Simulation summary

[DFT-PBEsol] CoNiSi4 (R-3m), +1% biaxial strain in the (10-10) plane: DOS near EF (about ±0.4 eV) = 0.210 states/eV per atom, strain energy = 2.453 meV per atom, ⟨σ∥⟩ (tension positive) = 3.120 GPa
[r2SCAN+SOC] titanium niobium oxide (Ti3NbO8) (No. 10), ε_biax = -3% in the (100) plane (remark: doubtful): DOS near EF (about ±0.4 eV) = 0.265 states/eV per atom